DFT results

At the PBEsol on rescaled r2SCAN geometries level, an unsupported (111) film with a thickness of 1.24 nm, made of Si2Ti (space group Fddd) (axes labelled so that a is shortest and c longest, 20-layer slab, both surfaces Si-terminated, cut plane 0.28 Å above the next Si layer, 4.4 O atoms/nm² in an ordered overlayer on the upper surface) (remark: not checked against measurements; partly reconstructed from the ideal cut; for the clean film: partly reconstructed from the ideal cut) shows a [E(slab + n O) − E(slab) − (n/2) E(O2)]/n without ZPE of -3.85 eV.